HSE06 ΔSCF on r2SCAN geometries gives a complex of the hydrogen interstitial and substitutional silicon on the indium site in CuAu-I ordered InGaAs2 (In and Ga in alternate (001) planes (the real alloy is mostly random), charge 0, atom: Si with 1 H at 1.52 Å and 4 As at 2.39 to 2.91 Å, part of the defect) (remark: such values missed their lab check; one k-point can split like atoms by about 0.3 eV; the frozen core may make Si's shifts 10 to 20% too large) a core-level Si 2p binding-energy shift (relative to Si on Ga's site at charge +1) of -0.77 eV. PBEsol ΔSCF on HSE06 geometries predicts that a Si atom (bonded to 4 O at 1.61 to 1.66 Å; bonded to the added O; 1.7 Å into the amorphous SiO2 from the interface) at interstitial O (charge -2; 0.4 Å into the amorphous SiO2 from the interface) in a stack of bilayer of a-Al2O3 on top of a-SiO2 (remark: atoms' shifts narrowly missed their lab check; one small model of the interface; includes a wider rearrangement of the stack; atoms move off their sites; a lower structure may be missing; the frozen core made Si's shifts 12% too large in test molecules) has a core-level Si 2p binding-energy shift (relative to the same atom without the defect) of -0.76 eV, an initial-state part of the Si 2p shift (relative to the same atom without the defect) of -0.73 eV and a final-state (screening) part of the Si 2p shift (relative to the same atom without the defect) of -0.03 eV. r2SCAN ΔSCF on HSE06 geometries gives a Si atom (bonded to 1 H at 1.71 Å and 4 Si at 2.33 to 2.53 Å; bonded to the added H; 6.3 Å into the Si from the interface) at interstitial H (charge -1; 7.3 Å into the Si from the interface) in a stack of Si0.5Ge0.5 grown pseudomorphically on Si(001) (remark: atoms' shifts narrowly missed their lab check; one small model of the interface; the frozen core made Si's shifts 12% too large in test molecules; includes this model's interface dipole) a core-level Si 2p binding-energy shift (relative to the mean line inside the Si0.5Ge0.5 without the defect) of -0.42 eV. HSE06 ΔSCF predicts that a Si atom (bonded to 4 N at 1.71 to 1.87 Å; 1.9 Å from the defect's centre; 1.2 Å into the amorphous Si3N4 from the interface at the N face (000-1) of Al0.25Ga0.75N) at an N dangling bond (backed by two Ga and one Al) (charge -1; 0.7 Å into the Al0.25Ga0.75N from the interface at the N face (000-1) of Al0.25Ga0.75N) in a stack of Si3N4 on the polar faces of Al0.25Ga0.75N (remark: atoms' shifts narrowly missed their lab check; one small model of the interface; the defect has rebonded away from its first site; the frozen core made Si's shifts 12% too large in test molecules) has a core-level Si 2p binding-energy shift (relative to the mean line inside the amorphous Si3N4 without the defect) of -0.56 eV. r2SCAN ΔSCF on HSE06 geometries gives a Si atom (bonded to 1 O at 1.78 Å and 2 Si at 2.36 to 2.37 Å; 0.0 Å from the defect's centre; 0.3 Å into the Si from the interface) at a Si dangling bond (backed by two Si and one O) (charge -1; 0.3 Å into the Si from the interface) in a stack of HfSiO4 on (001) silicon (remark: atoms' shifts narrowly missed their lab check; one small model of the interface; the frozen core made Si's shifts 12% too large in test molecules) a core-level Si 2p binding-energy shift (relative to the mean line inside the Si without the defect) of -0.45 eV. HSE06 ΔSCF gives a Si atom (bonded to 4 O at 1.59 to 1.81 Å; 3.5 Å from the defect's centre; 1.8 Å into the amorphous SiO2 from the interface) at an O vacancy with added 2 H (charge +4; 0.5 Å into the amorphous SiO2 from the interface) in a stack of monoclinic HfO2(001)/amorphous SiO2 stack (remark: atoms' shifts narrowly missed their lab check; one small model of the interface; atoms move off their sites; the passivant doesn't stay bonded at the defect; the frozen core made Si's shifts 12% too large in test molecules) a core-level Si 2p binding-energy shift (relative to the same atom without the defect) of 1.85 eV. r2SCAN ΔSCF on HSE06 geometries predicts that a Si atom (bonded to 2 Si at 2.31 to 2.34 Å and 1 Ge at 2.44 Å; 0.0 Å from the defect's centre; 0.7 Å into the Si0.5Ge0.5 from the interface) at a Si dangling bond (backed by two Si and one Ge, a centre of the Pb family) (charge -1; 0.7 Å into the Si0.5Ge0.5 from the interface) in a stack of SiO2 on Si0.5Ge0.5(001) strained to Si (remark: atoms' shifts narrowly missed their lab check; one small model of the interface; the alloy is an ordered stand-in; the frozen core made Si's shifts 12% too large in test molecules) has a core-level Si 2p binding-energy shift (relative to the mean line inside the Si0.5Ge0.5 without the defect) of -1.41 eV. r2SCAN ΔSCF on HSE06 geometries predicts that a Si atom (bonded to 1 O at 1.64 Å, 1 N at 1.82 Å and 2 Si at 2.43 to 2.47 Å; bonded to the added N; 0.8 Å into the Si0.75Ge0.25 from the interface) at a Si dangling bond (backed by three Si, a centre of the Pb family) with N in place of the Si (charge 0; 1.2 Å into the Si0.75Ge0.25 from the interface) in a stack of SiO2 on Si0.75Ge0.25(110) strained to Si (remark: atoms' shifts narrowly missed their lab check; one small model of the interface; the frozen core made Si's shifts 12% too large in test molecules) has a core-level Si 2p binding-energy shift (relative to the same atom without the defect) of 1.03 eV. r2SCAN ΔSCF on HSE06 geometries predicts that a Si atom (bonded to 3 Si at 2.31 to 2.33 Å and 1 Ge at 2.37 Å; 4.0 Å from the defect's centre; 6.0 Å into the Si0.75Ge0.25 from the Si0.75Ge0.25/SiO2 interface at the channel's upper face) at C on Si's site with added H (charge 0; spin moment 1 μB; 3.1 Å into the Si0.75Ge0.25 from the Si0.75Ge0.25/SiO2 interface at the channel's upper face) in a stack of HfO2/SiO2/Si0.75Ge0.25(001) (channel strained to Si) (remark: atoms' shifts narrowly missed their lab check; one small model of the interface; the alloy is an ordered stand-in; the mean of any spin-split line; the frozen core made Si's shifts 12% too large in test molecules) has a core-level Si 2p binding-energy shift (relative to the mean line inside the Si0.75Ge0.25 without the defect) of -0.12 eV. r2SCAN ΔSCF on HSE06 geometries predicts that a Si atom (bonded to 1 H at 1.48 Å, 1 O at 1.77 Å and 2 Si at 2.29 to 2.30 Å; bonded to the added H; 1.0 Å into the Si from the interface) at interstitial H (charge +1; 0.1 Å into the amorphous SiO2 from the interface) in a stack of SiO2 on (110) silicon (remark: atoms' shifts narrowly missed their lab check; one small model of the interface; the frozen core made Si's shifts 12% too large in test molecules) has a core-level Si 2p binding-energy shift (relative to the same atom without the defect) of 0.94 eV. HSE06 ΔSCF predicts that a Si atom (bonded to 3 O at 1.59 to 1.65 Å and 1 N at 1.72 Å; 3.5 Å from the defect's centre; 1.7 Å into the amorphous SiO2 from the interface at the Si face (0001) of 4H-SiC) at interstitial H (charge +1; 1.4 Å into the amorphous SiO2 from the interface at the Si face (0001) of 4H-SiC) in a stack of nitrided SiO2 on the polar faces of 4H-SiC (remark: atoms' shifts narrowly missed their lab check; one small model of the interface; the frozen core made Si's shifts 12% too large in test molecules) has a core-level Si 2p binding-energy shift (relative to the same atom without the defect) of 0.49 eV. PBEsol ΔSCF on HSE06 geometries gives a Si atom (bonded to 4 N at 1.66 to 1.82 Å; 2.3 Å from the defect's centre; 4.6 Å into the amorphous Si3N4 from the interface) at interstitial H (charge +1; 3.3 Å into the amorphous Si3N4 from the interface) in a stack of Si3N4 on (111) silicon (remark: atoms' shifts narrowly missed their lab check; one small model of the interface; the frozen core made Si's shifts 12% too large in test molecules) a core-level Si 2p binding-energy shift (relative to the same atom without the defect) of 1.03 eV, an initial-state part of the Si 2p shift (relative to the same atom without the defect) of 1.04 eV and a final-state (screening) part of the Si 2p shift (relative to the same atom without the defect) of -0.01 eV.